Computed values

[HSE06] tetragonal ordered AlSb₀.₅As₀.₅ in I4̄2d, #122, (001) surface plane, top layer a half layer of Al, then SbAs, from the bulk band edges: electron affinity = 3.83 eV
[r²SCAN] triclinic B2 Ga1 Li3 O6 in P1̄, #2, (011) surface plane, top layer Li, then LiO₂: surface energy γ = 0.29 J/m²
[r²SCAN] half-Heusler HfPdSn, (100) surface plane, top layer HfSn, then Pd, from the bulk band edges: valence band maximum below the vacuum level = 4.30 eV
[r²SCAN] hexagonal In1 Mg2 in P6̄2m, #189, (112̄0) surface plane, top layer Mg, then 2 Mg and, on the other side, top layer 2 Mg, then 3 In: average surface energy = 0.73 J/m², azimuthally averaged mean surface stress (tensile > 0) = 1.1 N/m
[r²SCAN] cubic Ru4 Sb12 Sr1 in Im3̄, #204, (211) surface plane, top layer Sb, then Sb and Sb: work function = 4.73 eV
[r2SCAN with HSE06 band edges] orthorhombic Bi4 Cu4 S9 in Pnma, #62, V_S center, site 4c at 0.19 0.25 0.25 (remark: further charges may be stable): trap level Et − Ev (0/2−) = 1.08 eV, trap depth Ec − Et (0/2−) = 0.46 eV
[r²SCAN] orthorhombic C1 P1 V3 in Cmcm, #63, isolated Sb impurity (remark: it replaces P): enthalpy of solution at saturation = 1.32 eV, relaxation volume ΔV_rel = 11.4 Å³ per solute atom
[r2SCAN+rVV10] trigonal Br6 Ca2 Ge1 in P3̄1m, #162: layer height h from lowest to highest nucleus = 3.14 Å, layer strain upon isolation from the bulk = 0.0 %, interlayer spacing in the crystal = 6.27 Å, closest atomic contact between neighboring layers = 3.91 Å
[r²SCAN] monoclinic Ba1 Hf2 O5 in C2/m, #12, (001) surface plane, top layer a half layer of Ba, then O, from the bulk band edges: valence band maximum below the vacuum level = 4.24 eV
[r2SCAN+rVV10 with HSE06 band edges] monoclinic Ag1 Ga1 Se1 Te1 in Cc, #9, V_Te center, in the growth that favours it most: midgap formation energy = 1.95 eV
[r2SCAN+rVV10] CuNiTe in C2/m: smallest copper–copper separation d_min = 2.41 Å, closest Cu–Ni contact distance = 2.46 Å, closest Ni–Te contact distance = 2.51 Å
[HSE06] SrTiO₃ (STO), Cu hopping between interstitial positions, tetragonal, q = +1 (remark: this method missed its lab check): E_mig for diffusion in three dimensions = 1.17 eV
[r²SCAN] monoclinic K1 O12 P4 Sm1 in C2/c, #15, (110) surface plane, top layer O, then Sm, from the bulk band edges (remark: 4f levels left out): electron affinity = 1.28 eV
[r²SCAN] HfO2 in Pca21, La on Hf's site next to Sc on Hf's site (remark: the host may rearrange around La_Hf–Sc_Hf(+2); the host may rearrange around La_Hf(+1); the host may rearrange around Sc_Hf(+1)): pairing energy for (La_Hf–Sc_Hf)[2+] from La_Hf[+] + Sc_Hf[+] (> 0 is attractive) = 0.53 eV
[r2SCAN+rVV10] tetragonal Au1 Cu2 Ga1 Te4 in I4̄2m, #121, (001) surface plane, top layer a half layer of Cu, then 2 Te: work function = 5.29 eV
[r2SCAN+rVV10 with HSE06 band edges] tetragonal In2 Se4 Te1 in I4/m, #87, N_Se center: trap level Et − Ev (0/−) = 0.79 eV, trap depth Ec − Et (0/−) = 1.26 eV